Computed values

Ag$_3$Ge$_5$P$_6$ (No. 217)
functional: HSE06
calculated direct gap E$_g$^dir: 0.94 eV
calculated SOC-corrected band gap: 0.90 eV
volumetric mass density: 5.21 g/cm^3
formation energy ΔE$_{cp}$ relative to the most competing phases: -15 meV/atom
observed: band gap 0.76 eV (single crystal, p-type)